Simulation summary

Compound  Symmetry  Method  Magnetic moment [μB/atom]
hexagonal Li2PtSi3  P63/mmc  DFT (r2SCAN)  0.00